Calculated properties

CaSi2S5 (I-42d, #122) / HSE06 / calculated band gap 3.4 eV
RaNiC2 (P4/nmm) / HSE06 / calculated band gap 0.9 eV
AlSe (P63/mmc, #194) / HSE06 / calculated band gap 2.3 eV
Hf2ZrO6 (P42/nmc, #137) / HSE06 / calculated band gap 6.0 eV